At the rev-vdW-DF2 level, Pt₂Se₄Te₂Ti (Cm, no. 8) shows an average volume per atom of 23 Å^3/atom.